PBEsol on r²SCAN geometries gives a cobalt interstitial (Coᵢ) in ditungsten nitride in I4₁/amd, No. 141 (remark: not checked against measurements; the host's order may not be its lowest; a lower, disordered structure isn't counted) an E_sol(Co) vs. bulk Co of 3.04 eV. optB86b-vdW on r²SCAN geometries predicts that a zirconium substitutional on niobium (ZrNb) in diniobium nitride in P-31m, No. 162 (remark: not checked against measurements) has a solution energy of Zr relative to bulk Zr and bulk Nb of -0.55 eV. rev-vdW-DF2 on r²SCAN+rVV10 geometries gives one NO molecule in amorphous Si₂₈B₂₄N₅₄C₈H₁₀ cell representing SiBCN with 8 at.% H (lowest-energy site in one cell, centered 2.65 Å from the nearest atom of the pristine glass, shortest contact O–H 2.35 Å) (remark: not checked against measurements; the glass is a bond-switching model; the search can miss sites where the gas takes an electron or reacts; for the intact gas, which may also react with the glass) a solution energy E_sol (gas-phase reference, negative = bound) of -0.43 eV. r²SCAN predicts that a molybdenum substitutional on osmium (MoOs) in AlOs in Pm-3m, No. 221 (rich limits from the elemental reference phases or the onset of spontaneous vacancy formation, neglecting secondary compound phases) (remark: not checked against measurements) has a heat of solution of bulk molybdenum at the Os-rich limit of 0.89 eV and a heat of solution of bulk molybdenum at the Al-rich limit of 0.01 eV.